{"formula": "ZnSiO3", "sg": "R3c", "xc": "r²SCAN", "dh [pC/N]": 9.2, "minimum principal piezoelectric strain coefficient for a field along the polar axis [pC/N]": -1.8, "maximum shear piezoelectric coefficient [pC/N]": 11.3, "maximum thickness-shear mode (TSM) coupling k² [%]": 6.8}
{"formula": "galena (PbS)", "sg": "Fm-3m", "case": "(100) slab", "xc": "r2SCAN+rVV10", "surface formation energy [J m-2]": 0.39}